When the point defect Pd_Ga in wurtzite GaN (space group P63mc, #186) (charge 0, spin 3/2, about C3v symmetry, nucleus: Ga with 4 N at 1.93 to 1.95 Å, 3.2 Å from the atom with the most spin, mean of 3 alike) is calculated with PBEsol on HSE06 geometries (remark: the isotropic part lacks core polarization), the Fermi contact term for ⁶⁹Ga is -3.58 MHz and the b(⁶⁹Ga) (axial hf term, A∥ = a + 2b) is 1.06 MHz.
When a F_O-Li_Ga pair in β-Ga2O3 (space group C2/m, #12) (charge +2, spin 3/2, on the Ga site with 4 O at a mean 1.84 Å and the O site with 4 Ga at a mean 2.01 Å, about Cs symmetry, nucleus: Ga with 6 O at 1.93 to 2.06 Å, 4.4 Å from the atom with the most spin, mean of 2 alike) is calculated with r2SCAN on HSE06 geometries (remark: the ground state is unsure; the isotropic part lacks core polarization; in a test radical the isotropic part was over 25% off the all-electron value), the Fermi contact term for ⁶⁹Ga is -19.3 MHz and the b(⁶⁹Ga) (axial hf term, A∥ = a + 2b) is -0.22 MHz.
When a Si_Ga-V_Ga pair in zincblende GaP (space group F-43m, #216) (charge -1, spin 1/2, about C1 symmetry, nucleus: Ga with 4 P at 2.35 to 2.38 Å, 2.35 Å from the atom with the most spin) is calculated with r2SCAN on HSE06 geometries (remark: the isotropic part lacks core polarization; in a test radical the isotropic part was over 25% off the all-electron value), the Fermi contact term for ⁶⁹Ga is -39.7 MHz and the b(⁶⁹Ga) (axial hf term, A∥ = a + 2b) is 1.95 MHz.
When a C_As-V_As pair in zincblende GaAs (charge +1, spin 1/2, about Cs symmetry, nucleus: Ga with 4 As at 2.45 to 2.47 Å, 3.99 Å from the atom with the most spin) is calculated with DD-PBE0 on HSE06 geometries (remark: this charge is never the stable one; the isotropic part lacks core polarization), the Fermi contact term for ⁶⁹Ga is 39.8 MHz and the b(⁶⁹Ga) (axial hf term, A∥ = a + 2b) is 3.82 MHz.